DFT results

Crystal  Space group  Case  Theory  Remark  Surface energy per unit area [J m-2]  observed
(100)-oriented epsilon-InAu3 surface  -  4.7 Å thick film  PBEsol  -  0.80  -
Hf3CN2  P-3m1  (10-10) surface, 11.2 Å film  PET-OMat-S (machine-learned potential)  -  2.52  -
(11-20)-oriented rhombohedral ordered Mg0.5Zn0.5Te surface  R3m  8.8 Å thick film  PBEsol  -  0.32  -
(100)-oriented tetragonal Ag2NaSbS4 surface  I-42m  9.1 Å thick film  PET-OMAD-S (machine-learned potential)  -  0.31  -
(11-20)-oriented trigonal ordered Cd0.5Hg0.5Te surface  P3m1  6.8 Å thick film  LDA  -  0.28  -
(11-20)-oriented KO3Cl phase II surface  -  11.4 Å thick film  LAK  doubtful: it includes the strain energy of another functional's geometry  0.24  -
(110)-oriented α-HAlO2 surface  -  6.9 Å thick film  PBE  -  2.02  HAlO2 (boehmite, Cmcm): mean surface energy 0.5 J/m² (surface enthalpy)
(11-20)-oriented trigonal AlIn2Sb3 surface  P3m1  6.8 Å thick film  PBE  doubtful: it includes the strain energy of another functional's geometry  0.43  -
(100)-oriented tetragonal Li2Ca surface  I4/mmm  13.3 Å thick film  MACE-MPA-0 (machine-learned potential)  -  0.44  -
(110)-oriented body-centered cubic vanadium surface  -  6.4 Å thick film  PET-MAD-S 1.6 (machine-learned potential)  -  2.68  V (bcc, Im-3m): mean surface energy 2.5 J/m²
orthorhombic ZrGe2 (zirconium digermanide)  Cmcm  (010) facet, 14.9 Å thick film  PBE  doubtful: it includes the strain energy of another functional's geometry  1.20  -
(11-20)-oriented rhombohedral In2CS surface  R3m  3.8 Å thick film  PBEsol  -  0.73  -
(100)-oriented orthorhombic ZnCd4S3Se2 surface  Imm2  8.2 Å thick film  PBEsol  -  0.36  -
(001)-oriented tetragonal NbWSi4 surface  I4_1/amd  8.0 Å thick film  r2SCAN  doubtful: it includes the strain energy of another functional's geometry  2.21  -
(11-20)-oriented trigonal Al2GaP3 surface  P3m1  7.8 Å thick film  AM05  doubtful: it includes the strain energy of another functional's geometry  0.91  -
rhombohedral CoAl (cobalt aluminide)  R-3m  (10-10) facet, 4.6 Å thick film  PBEsol  -  1.76  -
MgZnO2  R-3m  (11-20) surface, 9.0 Å film  SevenNet-l3i5+D3(BJ) (machine-learned potential)  -  2.12  -
(010)-oriented monoclinic ordered Ge0.5Si0.5O2 surface  Pc  7.1 Å thick film  PBE  doubtful: it includes the strain energy of another functional's geometry  1.36  -
(11-20)-oriented hexagonal Nb3CN2 surface  P-6m2  7.5 Å thick film  r2SCAN+D3(BJ)  doubtful: it includes the strain energy of another functional's geometry  3.40  -
Ta2O5  Pmmn  (010) surface, 13.0 Å film  rev-vdW-DF2  doubtful: it includes the strain energy of another functional's geometry  0.83  -
hexagonal LaScO3 (lanthanum scandate)  P6_3/mmc  (10-10) facet, 12.9 Å thick film  MACE-MPA-0 (machine-learned potential)  -  0.67  -
(100)-oriented tetragonal Cu2NI surface  I-4m2  5.3 Å thick film  LDA  -  0.56  -
(001)-oriented cubic sodium thiophosphate surface  -  6.9 Å thick film  PBEsol  -  0.30  -
(10-10)-oriented trigonal Sn3SeTe2 surface  P-3m1  7.6 Å thick film  LDA  doubtful: it includes the strain energy of another functional's geometry  0.47  -